| Formula | Symmetry | Theory | Calculated VBM–CBM gap [eV] |
|---|---|---|---|
| TiNb4 | No. 12 | r2SCAN+D3(BJ)-ATM | 0.0 |